First-principles data

Be2PN3 in Cmc21 by r²SCAN → net moment 0.00 μB/atom
MnTi2S6 in C2/m, No. 12 by r²SCAN (remark: the magnetic order is undecided) → net moment 0.00 μB/atom
Zn3ScGaO6 in R3m, No. 160 by r²SCAN → net moment 0.00 μB/atom
RbMgAlF6 in Imma, No. 74 by r²SCAN+rVV10 → net moment 0.00 μB/atom